Computed values

Formula  Space group  Theory  Result
Sc3TaN4  P63/mmc  r2SCAN  ρ 7.03 g/cm³; energy relative to competing phases 6 meV/atom; cohesion energy 6.91 eV/atom; DOS at the Fermi level 0.06 per eV per atom
Sc3SiB5  Amm2  r2SCAN+rVV10  ρ 3.64 g/cm³; energy relative to competing phases 30 meV/atom; cohesion energy 6.26 eV/atom; DOS at the Fermi level 0.26 per eV per atom
BaRh3Ge2  P6/mmm  r2SCAN  ρ 8.94 g/cm³; energy relative to competing phases 6 meV/atom; cohesion energy 5.06 eV/atom; DOS at the Fermi level 0.27 per eV per atom
Mg6ZnVO8  P4/mmm  r2SCAN+U  ρ 4.27 g/cm³; energy relative to competing phases 54 meV/atom
Ba2Cu3  R-3m  r2SCAN+rVV10  ρ 5.47 g/cm³; energy relative to competing phases 27 meV/atom; cohesion energy 3.36 eV/atom; DOS at the Fermi level 0.51 per eV per atom
Li2TaNbO4  Pmma  r2SCAN  ρ 7.69 g/cm³; energy relative to competing phases -3 meV/atom; cohesion energy 6.19 eV/atom
BiO2 (bismuth dioxide)  P6/mmm  r2SCAN  ρ 4.04 g/cm³; energy relative to competing phases 393 meV/atom; cohesion energy 3.33 eV/atom; DOS at the Fermi level 0.07 per eV per atom
LiMg2Be8AlN8  C2/m  HSE06  ρ 3.07 g/cm³; energy relative to competing phases 19 meV/atom